Computed values

Ba2InSnO6 (Fm-3m, cubic); DFT-r2SCAN; intensity reflection coefficient at 450 nm 8 %; intensity reflection coefficient at 550 nm 6 %; intensity reflection coefficient at 633 nm 4 %; intensity reflection coefficient at 650 nm 4 %
TiFeAl2 (F-43m); DFT-r2SCAN; intensity reflection coefficient at 450 nm 47 %; intensity reflection coefficient at 550 nm 50 %; intensity reflection coefficient at 633 nm 55 %; intensity reflection coefficient at 650 nm 56 %
Y6SnTe2Se3 (C2/m, monoclinic); r²SCAN+rVV10; intensity reflection coefficient at 450 nm 34 %; intensity reflection coefficient at 550 nm 30 %; intensity reflection coefficient at 633 nm 32 %; intensity reflection coefficient at 650 nm 32 %
YCr2C2 (Fddd, orthorhombic); DFT-r2SCAN; intensity reflection coefficient at 450 nm 37 %; intensity reflection coefficient at 550 nm 48 %; intensity reflection coefficient at 633 nm 47 %; intensity reflection coefficient at 650 nm 48 %
Ba2CuAl7 (P-4m2, tetragonal); DFT-r2SCAN; intensity reflection coefficient at 450 nm 59 %; intensity reflection coefficient at 550 nm 58 %; intensity reflection coefficient at 633 nm 58 %; intensity reflection coefficient at 650 nm 58 %
Y2RhIrSi2 (Pmc2_1, orthorhombic); DFT-r2SCAN; intensity reflection coefficient at 450 nm 41 %; intensity reflection coefficient at 550 nm 44 %; intensity reflection coefficient at 633 nm 41 %; intensity reflection coefficient at 650 nm 42 %
BaCaGa2Si2 (P6_3/mmc, hexagonal); DFT-r2SCAN; intensity reflection coefficient at 450 nm 43 %; intensity reflection coefficient at 550 nm 40 %; intensity reflection coefficient at 633 nm 37 %; intensity reflection coefficient at 650 nm 36 %
ScCuAu4 (P4/mmm, tetragonal); DFT-r2SCAN; intensity reflection coefficient at 450 nm 48 %; intensity reflection coefficient at 550 nm 49 %; intensity reflection coefficient at 633 nm 52 %; intensity reflection coefficient at 650 nm 54 %
VPtAl2 (P4/mmm, tetragonal); DFT-r2SCAN; intensity reflection coefficient at 450 nm 42 %; intensity reflection coefficient at 550 nm 43 %; intensity reflection coefficient at 633 nm 44 %; intensity reflection coefficient at 650 nm 46 %
Hf2Pd2Al (P4/mbm); DFT-r2SCAN; intensity reflection coefficient at 450 nm 54 %; intensity reflection coefficient at 550 nm 54 %; intensity reflection coefficient at 633 nm 57 %; intensity reflection coefficient at 650 nm 57 %
IrPdAl2 (P4/mmm); DFT-r2SCAN; intensity reflection coefficient at 450 nm 36 %; intensity reflection coefficient at 550 nm 51 %; intensity reflection coefficient at 633 nm 52 %; intensity reflection coefficient at 650 nm 50 %
Cu2SiSe3 (Imm2, orthorhombic); DFT-r2SCAN; intensity reflection coefficient at 450 nm 31 %; intensity reflection coefficient at 550 nm 31 %; intensity reflection coefficient at 633 nm 28 %; intensity reflection coefficient at 650 nm 27 %
Pt5InSi (P4/mmm, tetragonal); DFT-r2SCAN; intensity reflection coefficient at 450 nm 60 %; intensity reflection coefficient at 550 nm 59 %; intensity reflection coefficient at 633 nm 59 %; intensity reflection coefficient at 650 nm 59 %
VSbO2 (C2/m, monoclinic); r²SCAN+U; intensity reflection coefficient at 450 nm 60 %; intensity reflection coefficient at 550 nm 64 %; intensity reflection coefficient at 633 nm 64 %; intensity reflection coefficient at 650 nm 64 %
ScMgZn11 (C2/m); DFT-r2SCAN; intensity reflection coefficient at 450 nm 69 %; intensity reflection coefficient at 550 nm 68 %; intensity reflection coefficient at 633 nm 66 %; intensity reflection coefficient at 650 nm 65 %
Cu3MnS4 (I-42m, tetragonal); DFT-r2SCAN; intensity reflection coefficient at 450 nm 31 %; intensity reflection coefficient at 550 nm 22 %; intensity reflection coefficient at 633 nm 6 %; intensity reflection coefficient at 650 nm 4 %